First-principles data

Q: What does r2SCAN+rVV10 give for Sr4SeS3 (C2/m, monoclinic)?
A: The elastic constant (C11) is 88.9 GPa, the elastic constant (C12) is 38.7 GPa, the elastic constant (C13) is 29.0 GPa, the elastic constant (C22) is 95.8 GPa, the elastic constant (C23) is 22.3 GPa and the elastic constant (C33) is 105 GPa.

Q: What does r2SCAN+rVV10 give for C12H12Cl4Cu2N6 (C2/c, monoclinic)?
A: The elastic constant (C46) is 0.5 GPa.

Q: What does r2SCAN meta-GGA give for WMoNiRu (Pmmm)?
A: The elastic constant (C44) is 165 GPa, the elastic constant (C55) is 177 GPa and the elastic constant (C66) is 221 GPa.

Q: What does r2SCAN meta-GGA give for Ba2Pd3ZnGe4 (P-4m2, tetragonal)?
A: The elastic constant (C11) is 129 GPa, the elastic constant (C12) is 46.0 GPa, the elastic constant (C13) is 62.2 GPa, the elastic constant (C33) is 106 GPa, the elastic constant (C44) is 40.5 GPa and the elastic constant (C66) is 19.7 GPa.

Task: estimate the r2SCAN+rVV10 result for La4PNSe2 (P2/m, monoclinic).
Answer: elastic constant (C11) 142 GPa, elastic constant (C12) 49.3 GPa, elastic constant (C13) 62.9 GPa, elastic constant (C22) 139 GPa, elastic constant (C23) 63.5 GPa and elastic constant (C33) 133 GPa

Q: What does r2SCAN meta-GGA give for Y2ScPd3 (P-3m1)?
A: The elastic constant (C11) is 142 GPa, the elastic constant (C12) is 81.2 GPa, the elastic constant (C13) is 82.1 GPa, the elastic constant (C33) is 134 GPa, the elastic constant (C44) is 33.2 GPa and the elastic constant (C14) is -5.6 GPa.

Task: estimate the r2SCAN meta-GGA result for Pd5SnAs (P4/mmm).
Answer: elastic constant (C11) 205 GPa, elastic constant (C12) 141 GPa, elastic constant (C13) 136 GPa, elastic constant (C33) 206 GPa, elastic constant (C44) 50.3 GPa and elastic constant (C66) 36.2 GPa

Q: What does r2SCAN meta-GGA give for Ti4VFe3 (P4/mmm, tetragonal)?
A: The elastic constant (C11) is 331 GPa, the elastic constant (C12) is 72.5 GPa, the elastic constant (C13) is 101 GPa, the elastic constant (C33) is 322 GPa, the elastic constant (C44) is 82.4 GPa and the elastic constant (C66) is 76.9 GPa.

Q: What does r2SCAN meta-GGA give for La2Mg3Rh2 (C2/m, monoclinic)?
A: The elastic constant (C46) is 0.4 GPa.

Q: What does r2SCAN meta-GGA give for Rh2Cd5 (Pbam, orthorhombic)?
A: The elastic constant (C11) is 157 GPa, the elastic constant (C12) is 74.9 GPa, the elastic constant (C13) is 74.5 GPa, the elastic constant (C22) is 161 GPa, the elastic constant (C23) is 87.3 GPa and the elastic constant (C33) is 149 GPa.

Task: estimate the r2SCAN meta-GGA result for YCu2Zn5 (Immm).
Answer: elastic constant (C11) 104 GPa, elastic constant (C12) 82.8 GPa, elastic constant (C13) 80.7 GPa, elastic constant (C22) 149 GPa, elastic constant (C23) 70.3 GPa and elastic constant (C33) 139 GPa

Task: estimate the r2SCAN meta-GGA result for MgNiN (P4/mmm, tetragonal).
Answer: elastic constant (C11) 213 GPa, elastic constant (C12) 52.9 GPa, elastic constant (C13) 65.0 GPa, elastic constant (C33) 595 GPa, elastic constant (C44) 53.1 GPa and elastic constant (C66) 66.6 GPa

Q: What does r2SCAN meta-GGA give for NiCr2S4 (C2/m, monoclinic)?
A: The elastic constant (C11) is 134 GPa, the elastic constant (C12) is 33.5 GPa, the elastic constant (C13) is 44.0 GPa, the elastic constant (C22) is 176 GPa, the elastic constant (C23) is 57.5 GPa and the elastic constant (C33) is 160 GPa.

Q: What does r2SCAN+U give for SrNiPdO4 (Imma) (remark: elastically unstable)?
A: The elastic constant (C11) is 150 GPa, the elastic constant (C12) is 55.7 GPa, the elastic constant (C13) is 141 GPa, the elastic constant (C22) is 197 GPa, the elastic constant (C23) is 123 GPa and the elastic constant (C33) is 197 GPa.

Task: estimate the r2SCAN meta-GGA result for Mg3Si6As8 (P4332).
Answer: elastic constant (C11) 79.8 GPa, elastic constant (C12) 35.9 GPa and elastic constant (C44) 36.2 GPa

Q: What does r2SCAN+rVV10 give for barium triselenide (BaSe3) (Pc, monoclinic)?
A: The elastic constant (C44) is 12.9 GPa, the elastic constant (C55) is 4.7 GPa, the elastic constant (C66) is 6.9 GPa, the elastic constant (C15) is -3.4 GPa, the elastic constant (C25) is 2.9 GPa and the elastic constant (C35) is 1.6 GPa.